DFT results

We ran r2SCAN meta-GGA on the asymmetric 44.4° grain boundary (1 -11 5)/(-1 -1 1) (Σ21) in fcc Ir (remark: not checked against measurements) and found that its E$_{GB}$ is 1.76 J/m².